Computed values

Calculations on Sn₂Ge₃C₇ (space group P3m1) with r²SCAN yield a ρ_calc of 5.822 g cm⁻³, an average distance from each atom to its closest neighbor of 1.808 Å, a lattice parameter a of 3.048 Å, a lattice parameter c of 19.11 Å and an average C-site bond length (4 nearest neighbors) of 1.868 Å. Calculations on Cd₄SSe₃ (space group Pmm2) with rev-vdW-DF2 yield a ρ_calc of 6.115 g cm⁻³, an average distance from each atom to its closest neighbor of 2.740 Å, a lattice parameter a of 3.875 Å, a b-axis length of 3.928 Å, a lattice parameter c of 12.82 Å and an average Cd-site bond length (5 nearest neighbors) of 2.781 Å. With r²SCAN, we obtain for cubic trisodium bismuthide a ρ_calc of 4.200 g cm⁻³, an average distance from each atom to its closest neighbor of 3.292 Å, a lattice parameter a of 7.604 Å and an average Na-site bond length (8 nearest neighbors) of 3.292 Å. As measured, Na3Bi (P63/mmc) has a density of 3.7 g/cm³ (X-ray density). Calculations on InGa₂Sb₃ (space group Imm2) with GGA-PBE yield a ρ_calc of 5.344 g cm⁻³, an average distance from each atom to its closest neighbor of 2.718 Å, a lattice parameter a of 4.493 Å, a b-axis length of 13.48 Å, a lattice parameter c of 6.358 Å and an average Sb-site bond length (4 nearest neighbors) of 2.754 Å.